Compound	Symmetry	Functional	Remark	Energy of mixing from AuGeBi and AuGeSb in the P3m1 structure [meV/atom]
Au4Ge4Bi3Sb	P3m1	BEEF-vdW	doubtful: the cell and its end members may not have kept one structure	3.201